First-principles data

crystal  symmetry  system  functional  remark  result
RbTaF3  Pm-3m  -  DFT-r2SCAN  doubtful: a missing or small moment may come from starting with too little spin, or none  near-Fermi-level density of states (DOS, window half-width ≈ 0.4 eV) 0.982 states/eV per atom
Ge4SSe7  C2  +1.5% biaxial strain in the (010) plane, other dimensions held  DFT-PBE  -  E(ε) − E(0) 1.798 meV atom⁻¹; average in-plane stress (tensile positive) 0.636 GPa
ordered Cd0.5Zn0.5S  P-4m2  -  PET-OMAD-S (machine-learned potential)  -  bulk elastic modulus 67 GPa
TaNb2WC4  Pmm2  +3% biaxial strain in the (001) plane  MACE-MPA-0 (machine-learned potential)  -  E(ε) − E(0) 34.98 meV atom⁻¹; average in-plane stress (tensile positive) 15.92 GPa
In4Al3P7  R3m  -  PET-MAD-S 1.6 (machine-learned potential)  -  lowest zone-center optical phonon frequency (negative if imaginary) 34.12 cm⁻¹
ordered GeS0.5Te0.5  Pm  -  rev-vdW-DF2  -  calculated band-gap energy 0.4 eV
ordered Al0.5In0.5N  Cm  +1.5% biaxial strain in the (001) plane, other dimensions held  DFT-r2SCAN  without LO-TO splitting  highest phonon wavenumber at q = 0 (without LO–TO splitting) 692 cm⁻¹
ordered Sn0.5Si0.5O2  C2  +0.8% uniaxial strain along [010]  DFT (LDA)  -  average volume per atom 16 Å3/atom
LaBiAl2O6  P4/nbm  -  r2SCAN+rVV10  doubtful: it includes the strain energy of another functional's geometry  heat of formation -3.1 eV atom⁻¹
Au3Cu3Sn2  Amm2  -  PET-OMat-S (machine-learned potential)  -  heat of formation 0.0 eV atom⁻¹
CdSb4  P21/c  -  DFT-PBEsol  -  average Sb-site bond length (first coordination sphere) 2.854 Å
Nb7Co6  R-3m  +1% biaxial strain in the (0001) plane  DFT-PBEsol  -  a-axis lattice constant 4.964 Å; c 25.55 Å; volumetric mass density 9.172 g/cm^3; mean nearest-neighbour distance 2.518 Å; minimum first-shell distance around Nb 2.485 Å; longest Nb bond length in the first coordination shell 3.143 Å
In2Ga2SSe3  P3m1  -1.5% biaxial strain in the (0001) plane, other dimensions held  PBE+D3(BJ)  -  mean nearest-neighbour distance 2.523 Å; minimum first-shell distance around Se 2.480 Å; longest Se bond length in the first coordination shell 2.606 Å
NbW2GeSi5  Cm  -  PET-OMat-S (machine-learned potential)  -  average volume per atom 14 Å3/atom
Ba2ZrTiO6  Fm-3m  +1% uniaxial strain along [110]  DFT-PBE  -  hole eff. mass (directional harmonic avg.) 1.194 mₑ; E(ε) − E(0) 1.092 meV atom⁻¹; applied uniaxial stress (σ > 0 for tension) 2.481 GPa
CsRb  P4/mmm  -1.2% biaxial strain in the (001) plane  DFT-PBE  -  lowest zone-center optical phonon frequency (negative if imaginary) 36.57 cm⁻¹